When the gas-phase reaction SiEt4 + H2S → SiEt3(SH) + C2H6 is calculated with CCSD(T)//PBE0-D3(BJ) (remark: not checked against measurements), the enthalpy of reaction at 298 K is -69.9 kJ/mol.
We ran harmonic transition-state theory on RPBE//rev-vdW-DF2 on dissociation of adsorbed SiFI₂ into SiI₂* and F* on Si-terminated NiSi₂(111) (remark: a reactant or product has no intact minimum) and found that its log10(kf/s⁻¹) at 200 °C is 1.3, its log10(kf/s⁻¹) at 300 °C is 3.3 and its log10(kf/s⁻¹) at 400 °C is 4.7.
When the gas-phase dissociation MoO2Cl(OiPr) → MoO2Cl + OiPr is calculated with PBE0-D3(BJ)//ωB97X-D3(BJ) (remark: not checked against measurements), the dissociation energy at 0 K is 4.21 eV.
We ran PBEsol on rescaled r2SCAN geometries on a freestanding 0.7-nm-thick (10-10)-oriented thin film of Ru (P6₃/mmc, no. 194) (6 atomic layers thick, both surfaces Ru-terminated and cut 0.78 Å above the subsurface layer, top surface covered by an ordered N overlayer of 8.7 atoms nm⁻²) (remark: not checked against measurements) and found that its E_ads per N atom (vs. ½ N₂, negative = exothermic, ZPE excluded) is -0.62 eV.
We ran r2SCAN on an O atom (bonded to 2 Ga and 1 Zn; 2.88 Å from the defect) at interstitial H (charge -1; as a hydroxyl; nearest metals Zn at 2.5 Å, In at 2.9 Å, Ga at 3.3 Å, Ga at 3.4 Å and Zn at 3.6 Å) in reduced-density amorphous InGaZnO₄ (ρ = 4.75 g cm⁻³) (remark: such values missed their lab check; a learned potential made the glass; it may ionize in a larger cell; metals trap two of the electrons, and in HSE06 such forms are almost never as stable as charge +1) and found that its ¹⁷O NMR quadrupolar coupling parameter C_Q is 5.69 MHz and its electric field gradient asymmetry parameter is 0.17.
When the gas-phase dissociative ionization e⁻ + SiHMeCl → SiHCl + CH3⁺ + 2 e⁻ is calculated with CCSD(T)//ωB97X-D3(BJ) (remark: not checked against measurements), the Eth (thermochemical, 0 K) is 12.22 eV.
When the gas-phase reaction SiMe2Cl2 + HF → SiMeFCl2 + CH4 is calculated with r2SCAN-D4//PBE0-D3(BJ), the enthalpy of reaction at 298 K is -140.1 kJ/mol.
When the entrance-channel complex of the gas-phase BCl₃ + HN(CH₃)₂ → BCl₂N(CH₃)₂ + HCl protolysis (spin multiplicity 1) is calculated with PBE0-D3(BJ)//ωB97X-D3(BJ) (remark: not checked against measurements), the ΔH_298 with respect to the isolated reactants is -134.3 kJ/mol.
We ran one-shot HSE06 on r2SCAN+rVV10 orbitals and geometries on a vacuum-separated ZrO₂ (-111) slab containing 6 cation layers and constructed from the monoclinic structure (space group P21/c) (lanthanum doping in the second cation plane, 2 La in place of Zr plus 1 O vacancy per 44 Å², bare surfaces) (remark: not checked against measurements) and found that its solution energy (hexagonal La₂O₃ consumed, monoclinic ZrO₂ formed) is 0.634 eV per La.
When Ga at the Mo position in rhombohedral MoS₂ is calculated with DD-RSH-CAM (remark: a charge may not be stable; this method missed its lab check), the triple acceptor level (−3/−2) above Ev is 1.23 eV and the triple acceptor level (−3/−2) below Ec is 0.15 eV.
We ran ωB97X-D3(BJ) on the gas-phase abstraction Ru(Me-amd)2(CO)2 + H → Ru(CH3NC(CH3)NCH2)(Me-amd)(CO)2 + H2 (Me-amd: N,N'-dimethylacetamidinate) and found that its ΔS‡ (298 K, 1 bar, doublet path, vs. separated reactants) is -108.3 J/(mol K) and its ZPE(TS) − ΣZPE(isolated reactants) for the doublet path is -3.8 kJ/mol.
When gaseous CdF2⁺ (doublet, cation of: cadmium difluoride) is calculated with ωB97X-D3(BJ), the Cd partial atomic charge (Hirshfeld) is 1.08 e, the minimum Hirshfeld charge on a single F atom is -0.28 e, the most positive stockholder (Hirshfeld) charge of any F atom is 0.20 e, the Hirshfeld ρs(Cd) is 0.01, the minimum Hirshfeld atomic spin population ρs(F) is 0.00 and the highest Hirshfeld atomic spin density on any F atom is 0.99.
We ran ωB97M-V/C-PCM//B3LYP-D4 on the aqueous reaction CH3C(O)OOH + SiH3(GeH3) → CH3COOH + GeH2(OH)(SiH3) (undissociated molecules at 1 mol/L in pure water, no explicit solvent) (remark: checked against only a few measurements) and found that its Gibbs free energy of reaction at 25 °C is -346.0 kJ/mol.
We ran r2SCAN-D4//PBE0-D3(BJ) on gaseous VI and found that its energy of the broken-symmetry triplet relative to the quintet is 85.3 kJ/mol.
We ran B3LYP-D4/C-PCM on the third transition state in the aqueous cleavage of the Si-O bond of Si(OH)F2-OSiH3 (a cluster model of SiO2) by water (helped by acetic acid) (3 further explicit waters, etchant at 1 mol/L, associative path; at this point: H transfer) and found that its Si–O distance to the leaving group is 1.859 Å and its imaginary frequency magnitude is 235 cm-1.
We ran HSE06 on P at the C position complexed with a C-site vacancy in 4H-SiC (4H polytype, charge +2, spin 1/2, on the quasi-cubic site of C and the quasi-cubic site of C, about C1 symmetry, nucleus: P with 4 Si at 2.16 to 2.21 Å, part of the defect, 3.56 Å from the atom with the most spin) (remark: the isotropic part lacks core polarization) and found that its isotropic component of the phosphorus-31 hyperfine tensor is -2.07 MHz and its ³¹P anisotropic hyperfine coupling constant b (A∥ = a + 2b) is 4.06 MHz.
When the reaction MoO(PhMe)* → Mo(PhMe)* + O* on Mo(110) is calculated with harmonic transition-state theory on RPBE//rev-vdW-DF2 (remark: the saddle has no imaginary mode on a rigid slab), the log10(kf/s⁻¹) at 200 °C is 6.3, the log10(kf/s⁻¹) at 300 °C is 7.5, the log10(kf/s⁻¹) at 400 °C is 8.3 and the log10 of the backward rate constant in site⁻¹ s⁻¹ at 300 °C and unit coverages is 6.1.
When a Cl atom (in ClMoO2; bonded to Mo) of the adsorbed product of the step MoO2Cl2 → MoO2Cl* + Cl* on bare (111) surface of cubic bixbyite In₂O₃ (adsorption density 0.56 nm⁻²) is calculated with HSE06 ΔSCF on r2SCAN+rVV10 geometries (remark: its lab check passed, but had no case like this; the product may have lower forms), the chlorine 2p3/2 ionisation energy referred to the adsorbate-free surface's vacuum level after calibration against a single measured line is 205.32 eV.
When the gas-phase reaction Ru(CO)4(NMe3) → Ru(CO)4 + NMe3 is calculated with a collision-limit estimate on r2SCAN-D4//PBE0-D3(BJ) (remark: not checked against measurements), the log₁₀ of the upper-bound high-pressure-limit rate coefficient in s⁻¹ at 200 °C is 7.4, the log₁₀ of the upper-bound high-pressure-limit rate coefficient in s⁻¹ at 300 °C is 9.5 and the log₁₀ of the upper-bound high-pressure-limit rate coefficient in s⁻¹ at 400 °C is 11.0.
We ran r2SCAN with HSE06 band edges on Na at the Zr position in ordered Hf₀.₅Zr₀.₅O₂ (Cmmm, no. 65) (chemical potentials referenced to the elemental phases) (remark: not checked against measurements) and found that its formation energy (EF = Eg/2) is 7.16 eV and its stable charge state q at midgap EF is -3 e.
When the reaction O-H* + CoCp2 → O-Co(C5H5)* + CpH (CoCp2 = bis(cyclopentadienyl)cobalt) on amorphous SiO2 with 4.1 OH per nm² (1.45 nm² cell, gas at 10 Pa) is calculated with transition-state theory on HSE06-D3(BJ)//r2SCAN+rVV10 (remark: r2SCAN+rVV10 missed its lab check on sticking probabilities; a spin crossing wasn't calculated; its electronic state is in doubt; one patch of a glass that a learned potential made; other bonds change too; the slab has a lower form), the log10 of the site-normalised net rate (s⁻¹) at 150 °C, parallel reactions not considered is -2.4, the log10 of the site-normalised net rate (s⁻¹) at 250 °C, parallel reactions not considered is -2.1, the log10 of the site-normalised net rate (s⁻¹) at 350 °C, parallel reactions not considered is -1.9 and the log10 of the site-normalised net rate (s⁻¹) at 450 °C, parallel reactions not considered is -1.8.
When the band of the less bonded N-H stretch of hydrogen-bonded NH2 bonded to Si (one mode per cell) at the reacting site after the step N-H* + Hf(NMe2)4 → N-Hf(NMe2)3* + HNMe2 on β-Si3N4(0001) with 6.0 NH2 and 6.0 NH per nm² (1.5 nm² cell) is calculated with r2SCAN+rVV10 (remark: the product may have lower forms), the average length of the stretching bonds is 1.010 Å, the Cartesian interatomic force constant along the bond is 42.2 eV/Å² and the dHB(H···N) is 2.23 Å.
We ran binary-encounter-Bethe (BEB) theory on Hartree-Fock orbitals with an ωB97M-V threshold on gaseous IrF6 (name: iridium hexafluoride) (remark: not checked against measurements; its ionization threshold is unsure; Hartree-Fock's electronic state may differ from DFT's) and found that its total EI cross section (200 eV) is 8.88 Å², its total EI cross section (500 eV) is 6.08 Å² and its total EI cross section (1000 eV) is 3.93 Å².
When an isolated pair of neutral Ti and La atoms (lowest electronic state found, head-on collision, by centre-of-mass energy) is calculated with scalar-relativistic r2SCAN (remark: not checked against measurements), the minimum interatomic separation R_min in a collision at 300 eV is 0.858 Å, the minimum interatomic separation R_min in a collision at 1000 eV is 0.610 Å and the minimum interatomic separation R_min in a collision at 3000 eV is 0.4337 Å.
We ran r2SCAN on Ce-doped tetragonal ZrO₂ (P42/nmc) with 9.38% of the cation sites substituted (cell and ions relaxed to zero stress, single Zr₂₉Ce₃O₆₄ SQS cell) (remark: the same calculation in r2SCAN+rVV10 missed its lab check) and found that its mean static dielectric constant at fixed strain is 52.6, its minimum principal value of the static relative permittivity tensor at fixed strain is 20.2, its median principal value of the static relative permittivity tensor, constant strain is 66.5 and its maximum principal value of the clamped static dielectric tensor (constant strain) is 71.0.
We ran LAK + defect scattering theory on Ir at the Si position in NiSi (Pnma, no. 62) (remark: not checked against measurements) and found that its average residual resistivity per at.% over crystal directions, dilute limit is 27.6 μΩ cm per at.%.
When Mg-Ge co-doped wurtzite AlN with 4.17% Mg and 4.17% Ge on the cation sites (zero external stress, random alloy modelled by one Al₄₄Mg₂Ge₂N₄₈ SQS, no domain walls) is calculated with HSE06 (remark: not checked against measurements), the elastic modulus C11 is 396 GPa, the elastic modulus C12 is 138 GPa, the elastic modulus C13 is 108 GPa, the elastic modulus C33 is 372 GPa and the elastic modulus C44 is 119 GPa.
When gaseous CoCp(N2)⁻ (doublet, anion of: (cyclopentadienyl)(dinitrogen)cobalt) is calculated with ωB97X-D3(BJ), the Co partial atomic charge (Hirshfeld) is -0.04 e, the net Hirshfeld charge on the C₅H₅ ligand is -0.53 e, the Hirshfeld charge on the dinitrogen ligand is -0.43 e, the Hirshfeld ρs(Co) is 1.49, the Hirshfeld spin population of the cyclopentadienyl (Cp) group is 0.04 and the Hirshfeld spin population on the dinitrogen ligand is -0.53.
We ran ωB97M-V/SMD//B3LYP-D4 on the tin-oxo resist model compound Sn(CH₃)(OH)₂-OSn(OH)₂CH₃ undergoing Sn–O cleavage by H₃PO₄ in aqueous medium (microsolvated by 3 extra waters, 1 mol/L etchant, metal binds the entering ligand first) (remark: this method missed its lab check; the metal has fewer neighbors than in many solids, so may react far more easily than its film; the metal may hold too few waters; ωB97M-V's barriers on metals are below measured ones; forms with a further bridge, which can be much lower, were left out) and found that its ΔE‡_elec(gas) contribution to ΔG‡ (25 °C) is -10.4 kJ/mol, its implicit solvation contribution to the free energy barrier at 25 °C is 39.0 kJ/mol, its ZPE part of the Gibbs barrier (25 °C) is -9.2 kJ/mol, its thermal enthalpy contribution to the Gibbs free energy of activation at 25 °C is -4.6 kJ/mol and its −TΔ‡S (25 °C) is 11.8 kJ/mol.
We ran LDA on polar orthorhombic (Pca21) HfO2 with La on 12.5% of the cation sites, Ti on 6.25% of the cation sites and compensating vacancies on 3.12% of the O sites (stress-free, one quasi-random Hf26La4Ti2O62 cell) (remark: not checked against measurements; the polar phase is strongly distorted; uncertain, as one strain is very soft) and found that its Hill bulk modulus, BH is 196 GPa and its Hill average of the shear modulus, μH is 77 GPa.
We ran ωB97X-D3(BJ) on the vapor-phase abstraction reaction of SiHCl₃ with oxygen atoms producing SiCl₃ and OH and found that its ΔS of reaction at 1 bar and 298 K is 28.2 J/(mol K) and its reaction zero-point energy change ΔE_ZPE is -2.2 kJ/mol.
We ran transition-state theory on rev-vdW-DF2//r2SCAN+rVV10 (no better than guessing on published processes) on the initial uptake of tetrakis(dimethylamido)hafnium after the inhibitor 3-hexyne (100 Pa; a layer with a one-molecule gap in each cell wherever it stays) on clean W(110) compared with amorphous TiO₂ with an OH density of 4.1 nm⁻² (under 10 Pa of precursor) (remark: this method missed its lab check on sticking probabilities; first steps on ideal surfaces, not a film's selectivity; one patch of a glass that a learned potential made; this approach missed its lab check on selectivity; uptake on TiO2 is rough; uptake on W(110) is rough) and found that its orders of magnitude by which uptake on W(110) is faster than on TiO₂ at 150 °C is -10.4, its orders of magnitude by which uptake on W(110) is faster than on TiO₂ at 250 °C is -10.5 and its orders of magnitude by which uptake on W(110) is faster than on TiO₂ at 350 °C is -10.5.